InGaZnO4 in P2/m, Li on Zn's site next to Mg on Zn's site, an ordered alloy / HSE06 hybrid DFT (remark: shallow levels aren't counted) / highest stable charge 1 e / lowest stable charge -1 e
ordered SrSe₀.₂₅S₀.₇₅ in C2/m, sulfur monovacancy (V_S), Wyckoff 2d, x = 0, y = 0.5, z = 0.5 / HSE06 hybrid DFT (remark: further charges may be stable) / transition level above valence band (+2/+1) 1.68 eV / transition level below conduction band (+2/+1) 1.59 eV / transition level above valence band (+1/0) 2.76 eV / transition level below conduction band (+1/0) 0.51 eV
niobium vanadium sulfide Nb₂VS₆ in C2/m / r2SCAN+rVV10 / volume 19.9 Å³ per atom
double perovskite Ba₂ZnMoO₆, nitrogen atom occupying an oxygen lattice site (N_O) / r2SCAN with HSE06 band edges / unpaired electrons (charge +3) 0.00 / unpaired electrons (charge +2) 1 / unpaired electrons (charge +1) 0.00 / unpaired electrons (charge -1) 0.00
SrTeO₄ in Pbcn, oxygen monovacancy (V_O), Wyckoff position 8d at (0.21, 0.33, 0.13) / DD-RSH-CAM (remark: further charges may be stable) / transition level above valence band (+2/+1) 3.05 eV / transition level below conduction band (+2/+1) 3.48 eV / transition level above valence band (+1/0) 3.25 eV / transition level below conduction band (+1/0) 3.28 eV
Mg₆Bi₂PN(100) surface in Fm-3m, a half-occupied layer of Bi termination above Mg / r2SCAN meta-GGA / tensile surface stress averaged over directions 0.1 N/m
Sr(Gd₀.₁₂₅Y₀.₈₇₅)₂O₄ in Pnma, configurationally random alloy / r2SCAN meta-GGA / mixing energy 0.5 meV/atom / interaction parameter 0.018 eV per shared site / net spin moment 0.00 μB/atom / density 5.60 g/cm³ / volume above Vegard's law 0.0 %
rubidium uranium oxide Rb₂U₂O₇ in P2₁/c, (100) surface, Rb termination above O / r2SCAN meta-GGA / outer atoms move out from slab middle (Rb) -0.46 Å
indium titanium vanadium fluoride InTiVF₆ in C2/c, (001) surface, a half-occupied layer of In termination above 3 F / r2SCAN+U / outer atoms move out from slab middle (In) -0.40 Å
Sr2RhIrSi2 in P-4m2 / r2SCAN+rVV10 / exfoliation energy 54.4 meV/Å² / exfoliation energy 151 meV/atom / layer states at Fermi level 0.80 per eV per atom / layer work function 2.72 eV / layer thickness between outermost nuclei 5.25 Å
CuAl2-type Fe₂B, dilute fluorine atom occupying a boron lattice site (F_B) / r2SCAN meta-GGA (remark: with a chemical potential of -0.73 eV for the replaced atom) / heat of solution from its element 0.77 eV
Ba₃Nb₀.₅As₁.₅O₈ in R-3m, configurationally random alloy / r2SCAN meta-GGA / mixing energy 2.2 meV/atom / interaction parameter 0.077 eV per shared site / density 5.51 g/cm³ / volume above Vegard's law -0.1 %
Ra₂B₅O₉I in Pnn2, boron monovacancy (V_B), 4c site (0.26, 0.99, 0.13) / r2SCAN with HSE06 band edges (remark: further charges may be stable) / transition level above valence band (+2/+1) 0.61 eV / transition level below conduction band (+2/+1) 4.74 eV / transition level above valence band (+1/0) 1.59 eV / transition level below conduction band (+1/0) 3.75 eV / transition level above valence band (0/-1) 1.75 eV / transition level below conduction band (0/-1) 3.60 eV
Zr₀.₂₅Sc₀.₇₅Ge₂ in Cmcm, configurationally random alloy / r2SCAN meta-GGA / formation energy -0.59 eV per atom
cubic Sc2O3 in Ia-3, Al on Sc's site next to a vacancy of Sc / HSE06 hybrid DFT (remark: the host may rearrange around Al_Sc–v_Sc(+1)) / transition level above valence band (+1/0) 1.03 eV / transition level below conduction band (+1/0) 4.66 eV
GeAt₄O₁₂ in P-1, nickel atom occupying an astatine lattice site (Ni_At), 2i site at (0.01, 0.72, 0.33) / r2SCAN with HSE06 band edges / unpaired electrons (charge +1) 2 / unpaired electrons (charge 0) 1 / unpaired electrons (charge -2) 3 / unpaired electrons (charge -3) 2
cubic Y₂O₃ in Ia-3, nitrogen–vacancy complex (N_O–V_O) / HSE06 hybrid DFT (remark: N_O–v_O(+6) has rearranged away from the named sites; N_O–v_O(+6) may not be converged) / net spin moment (charge +6) 1 μB
Y-Ag-Zn compound YAg₂Zn₃ in P6/mmm, (10-10) surface, YZn termination above Ag / r2SCAN meta-GGA / work function 3.35 eV
LaYTe3 in Cmcm, La vacancy / r2SCAN+rVV10 with HSE06 band edges (remark: further charges may be stable) / unpaired electrons (charge -1) 0.00 / unpaired electrons (charge -2) 1 / unpaired electrons (charge -3) 0.00
hafnium oxide HfO₂ in Pca2₁, oxygen self-interstitial (Oᵢ) / r2SCAN with HSE06 band edges / transition level above valence band (+2/+1) 0.73 eV / transition level below conduction band (+2/+1) 5.35 eV / transition level above valence band (+1/0) 0.78 eV / transition level below conduction band (+1/0) 5.31 eV / transition level above valence band (0/-2) 2.21 eV / transition level below conduction band (0/-2) 3.88 eV
spinel Er₂MgSe₄, selenium monovacancy (V_Se) / r2SCAN+rVV10 with HSE06 band edges (remark: further charges may be stable; 4f levels left out) / transition level above valence band (+2/+1) 1.87 eV / transition level below conduction band (+2/+1) 0.32 eV / transition level above valence band (+1/0) 1.89 eV / transition level below conduction band (+1/0) 0.29 eV
Pb₂HgO₂I₂ in C2/m / r2SCAN+rVV10 / nearest neighbours (Hg–O) 2.07 Å / nearest neighbours (Pb–O) 2.34 Å / nearest neighbours (Hg–I) 3.29 Å
ordered CuIn₀.₅Al₀.₅S₂(102) surface in I-42m, S termination above Cu₂InAlS₂ / r2SCAN meta-GGA / outer atoms move out from slab middle (S) -0.01 Å
ordered Hf₀.₅Ti₀.₅N in P4/mmm, Hf_Ti–Ti_Hf double antisite, charge: 0 / r2SCAN meta-GGA / energy to exchange two nearby atoms -0.12 eV
Cu₃PSe₃S(010) surface in Cm, CuPSeS termination above CuSe / r2SCAN meta-GGA / work function 5.65 eV
δ-GeS2 in I41/acd, S on Ge's site / DD-RSH-CAM / transition level above valence band (-1/-2) 2.87 eV / transition level below conduction band (-1/-2) 1.24 eV
Sc3MgIn4 in I4/mmm, (101) surface, ending in half a plane of Mg over In / r2SCAN meta-GGA / work function 3.84 eV
ordered In₀.₅Al₀.₅P in I-42d, aluminum monovacancy (V_Al) / r2SCAN with HSE06 band edges / emission width at 300 K (hole capture at charge -3) 0.22 eV
TaMo5 in C2/m, (100) surface, ending in 2 Mo over TaMo / r2SCAN meta-GGA / surface energy 3.59 J/m²
dolomite-type CaSn(BO₃)₂, lithium atom occupying a calcium lattice site (Li_Ca) / HSE06 hybrid DFT (remark: further charges may be stable) / transition level above valence band (0/-1) 0.85 eV / transition level below conduction band (0/-1) 5.03 eV
silver magnesium vanadium oxide AgMgVO₄ in Pnma, silicon atom occupying a vanadium lattice site (Si_V) / r2SCAN with HSE06 band edges (remark: further charges may be stable) / zero phonon line (electron capture at charge 0) 2.78 eV / relaxation energy (electron capture at charge 0) 0.72 eV / mean phonon energy (electron capture at charge 0) 64 meV / lower bound on the Huang Rhys factor (electron capture at charge 0) 11.3 / classical barrier to nonradiative capture (electron capture at charge 0) 1.48 eV / emission peak if radiative (electron capture at charge 0) 2.06 eV
ordered Hg₀.₂₅Cd₀.₇₅Te(100) surface in P-4m2, HgCdTe₂ termination above Cd₂Te₂, from the bulk band edges / r2SCAN+rVV10 / electron affinity 4.71 eV